First-principles data

Within transition-state theory with Eckart tunneling on r2SCAN-D4//ωB97X-D3(BJ), the bimolecular gas-phase abstraction step OH + Al(C2H5)3 → H2O + Al(C2H4)(C2H5)2 (remark: in ωB97M-V at 300 °C it's limited by collisions, so only an upper bound; overstated, as the saddle lies below the reactants; the pair may be trapped as a complex) is found to have a log10 of the rate constant in cm³ molecule⁻¹ s⁻¹ (100 °C, high-pressure limit) of -9.2, a log10 of the rate constant in cm³ molecule⁻¹ s⁻¹ (200 °C, high-pressure limit) of -9.2, a log10 of the rate constant in cm³ molecule⁻¹ s⁻¹ (300 °C, high-pressure limit) of -9.1 and a log10 of the rate constant in cm³ molecule⁻¹ s⁻¹ (400 °C, high-pressure limit) of -9.1. Within transition-state theory with Eckart tunneling on r2SCAN-D4//ωB97X-D3(BJ), the gas-phase silylation Co(acac)2 + SiH4 → Co(SiH3)(acac) + Hacac (Hacac: acetylacetone (enol), acac: acetylacetonate) (remark: not checked against measurements) is found to have a log10 of the rate constant in cm³ molecule⁻¹ s⁻¹ (100 °C, high-pressure limit) of -30.8, a log10 of the rate constant in cm³ molecule⁻¹ s⁻¹ (200 °C, high-pressure limit) of -26.8, a log10 of the rate constant in cm³ molecule⁻¹ s⁻¹ (300 °C, high-pressure limit) of -24.2 and a log10 of the rate constant in cm³ molecule⁻¹ s⁻¹ (400 °C, high-pressure limit) of -22.4. the protonolysis reaction BCl3(g) + HN(CH3)2(g) → BCl2N(CH3)2(g) + HCl(g) was studied in transition-state theory with Eckart tunneling on r2SCAN-D4//ωB97X-D3(BJ) (remark: the same calculation in ωB97M-V missed its lab check on rates; overstated, as the saddle lies below the reactants), where its log10 of the rate constant in cm³ molecule⁻¹ s⁻¹ (100 °C, high-pressure limit) equals -12.5, its log10 of the rate constant in cm³ molecule⁻¹ s⁻¹ (200 °C, high-pressure limit) equals -12.9, its log10 of the rate constant in cm³ molecule⁻¹ s⁻¹ (300 °C, high-pressure limit) equals -13.2 and its log10 of the rate constant in cm³ molecule⁻¹ s⁻¹ (400 °C, high-pressure limit) equals -13.3. Within transition-state theory with Eckart tunneling on PW6B95-D3(BJ)//ωB97X-D3(BJ), the gas-phase ligand exchange WOCl4 + Al(C2H5)3 → WO(C2H5)Cl3 + Al(C2H5)2Cl (remark: not checked against measurements; overstated, as the saddle lies below the reactants) is found to have a log10 of the rate constant in cm³ molecule⁻¹ s⁻¹ (100 °C, high-pressure limit) of -12.5, a log10 of the rate constant in cm³ molecule⁻¹ s⁻¹ (200 °C, high-pressure limit) of -13.3, a log10 of the rate constant in cm³ molecule⁻¹ s⁻¹ (300 °C, high-pressure limit) of -13.7 and a log10 of the rate constant in cm³ molecule⁻¹ s⁻¹ (400 °C, high-pressure limit) of -14.0. the protolysis reaction Rh(CH2CHCH2)3(g) + (CH3)3CNH2(g) → Rh((CH3)3CNH)(CH2CHCH2)2(g) + CH3CHCH2(g) was studied in transition-state theory with Eckart tunneling on PW6B95-D3(BJ)//ωB97X-D3(BJ) (remark: the same calculation in ωB97M-V missed its lab check on rates), where its log10 of the rate constant in cm³ molecule⁻¹ s⁻¹ (100 °C, high-pressure limit) equals -28.2, its log10 of the rate constant in cm³ molecule⁻¹ s⁻¹ (200 °C, high-pressure limit) equals -25.7, its log10 of the rate constant in cm³ molecule⁻¹ s⁻¹ (300 °C, high-pressure limit) equals -24.1 and its log10 of the rate constant in cm³ molecule⁻¹ s⁻¹ (400 °C, high-pressure limit) equals -22.9. the gas-phase reaction MoF6 + SiH3NHSiH3 → Mo(N(SiH3)2)F5 + HF (second reactant: a molecular model of an imide bridge; surface modeled: silicon nitride) was studied in transition-state theory with Eckart tunneling on PBE0-D3(BJ)//ωB97X-D3(BJ) (remark: not checked against measurements), where its log10 of the rate constant in cm³ molecule⁻¹ s⁻¹ (100 °C, high-pressure limit) equals -27.4, its log10 of the rate constant in cm³ molecule⁻¹ s⁻¹ (200 °C, high-pressure limit) equals -24.9, its log10 of the rate constant in cm³ molecule⁻¹ s⁻¹ (300 °C, high-pressure limit) equals -23.2 and its log10 of the rate constant in cm³ molecule⁻¹ s⁻¹ (400 °C, high-pressure limit) equals -22.0. Within transition-state theory with Eckart tunneling on ωB97M-V//ωB97X-D3(BJ), the gas-phase reaction CoCp2 + Si(OH)(NH2)3 → Co(OSi(NH2)3)Cp + CpH (second reactant: a molecular model of a silanol on nitride; surface modeled: silicon nitride) (remark: not checked against measurements; another of the model's groups binds in the highest saddle, which may lie too low; needs a change of spin, so may be far slower) is found to have a log10 of the rate constant in cm³ molecule⁻¹ s⁻¹ (100 °C, quartet path, high-pressure limit) of -21.6, a log10 of the rate constant in cm³ molecule⁻¹ s⁻¹ (200 °C, quartet path, high-pressure limit) of -20.2, a log10 of the rate constant in cm³ molecule⁻¹ s⁻¹ (300 °C, quartet path, high-pressure limit) of -19.3 and a log10 of the rate constant in cm³ molecule⁻¹ s⁻¹ (400 °C, quartet path, high-pressure limit) of -18.6. Within transition-state theory with Eckart tunneling on PW6B95-D3(BJ)//ωB97X-D3(BJ), the gas-phase protolysis Ni(CH2CHCH2)Cp + HCOOH → Ni(CH2CHCH2)(HCOO) + CpH (remark: the same calculation in ωB97M-V missed its lab check on rates; part of the path wasn't followed, so the barrier may be higher) is found to have a log10 of the rate constant in cm³ molecule⁻¹ s⁻¹ (100 °C, high-pressure limit) of -23.8, a log10 of the rate constant in cm³ molecule⁻¹ s⁻¹ (200 °C, high-pressure limit) of -21.9, a log10 of the rate constant in cm³ molecule⁻¹ s⁻¹ (300 °C, high-pressure limit) of -20.7 and a log10 of the rate constant in cm³ molecule⁻¹ s⁻¹ (400 °C, high-pressure limit) of -19.8. the gas-phase protolysis Ru(C2H5)Cp(CO)2 + HI → RuCpI(CO)2 + C2H6 was studied in transition-state theory with Eckart tunneling on r2SCAN-D4//ωB97X-D3(BJ) (remark: the same calculation in ωB97M-V missed its lab check on rates), where its log10 of the rate constant in cm³ molecule⁻¹ s⁻¹ (100 °C, high-pressure limit) equals -21.3, its log10 of the rate constant in cm³ molecule⁻¹ s⁻¹ (200 °C, high-pressure limit) equals -19.8, its log10 of the rate constant in cm³ molecule⁻¹ s⁻¹ (300 °C, high-pressure limit) equals -18.8 and its log10 of the rate constant in cm³ molecule⁻¹ s⁻¹ (400 °C, high-pressure limit) equals -18.0. Within transition-state theory with Eckart tunneling on CCSD(T)//ωB97X-D3(BJ), the metathesis reaction MoO2Cl2 + SiH(CH3)3 → MoH(O)2Cl + SiCl(CH3)3 in the gas phase (remark: not checked against measurements; its basis overbinds saddles with such heavy atoms, so the barrier is probably too low) is found to have a log10 of the rate constant in cm³ molecule⁻¹ s⁻¹ (100 °C, high-pressure limit) of -26.1, a log10 of the rate constant in cm³ molecule⁻¹ s⁻¹ (200 °C, high-pressure limit) of -23.7, a log10 of the rate constant in cm³ molecule⁻¹ s⁻¹ (300 °C, high-pressure limit) of -22.2 and a log10 of the rate constant in cm³ molecule⁻¹ s⁻¹ (400 °C, high-pressure limit) of -21.1. Within transition-state theory with Eckart tunneling on CCSD(T)//ωB97X-D3(BJ), the metathesis reaction RhCl(CO)2 + BH3 → RhH(CO)2 + BH2Cl in the gas phase (remark: not checked against measurements; in ωB97M-V at 300 °C it's limited by collisions, so only an upper bound; overstated, as the saddle lies below the reactants; the pair may be trapped as a complex; its basis overbinds saddles with such heavy atoms, so the barrier is probably too low) is found to have a log10 of the rate constant in cm³ molecule⁻¹ s⁻¹ (100 °C, high-pressure limit) of -9.2, a log10 of the rate constant in cm³ molecule⁻¹ s⁻¹ (200 °C, high-pressure limit) of -9.2, a log10 of the rate constant in cm³ molecule⁻¹ s⁻¹ (300 °C, high-pressure limit) of -9.1 and a log10 of the rate constant in cm³ molecule⁻¹ s⁻¹ (400 °C, high-pressure limit) of -9.1. the bimolecular gas-phase abstraction step SiH3 + RhCl3 → SiH3Cl + RhCl2 was studied in transition-state theory with Eckart tunneling on PBE0-D3(BJ)//ωB97X-D3(BJ) (remark: not checked against measurements; in ωB97M-V at 300 °C it's limited by collisions, so only an upper bound; a ground state's spin is unsure; needs a change of spin, so may be far slower; overstated, as the saddle lies below the reactants), where its log10 of the rate constant in cm³ molecule⁻¹ s⁻¹ (100 °C, doublet path, high-pressure limit) equals -9.4, its log10 of the rate constant in cm³ molecule⁻¹ s⁻¹ (200 °C, doublet path, high-pressure limit) equals -9.3, its log10 of the rate constant in cm³ molecule⁻¹ s⁻¹ (300 °C, doublet path, high-pressure limit) equals -9.3 and its log10 of the rate constant in cm³ molecule⁻¹ s⁻¹ (400 °C, doublet path, high-pressure limit) equals -9.2.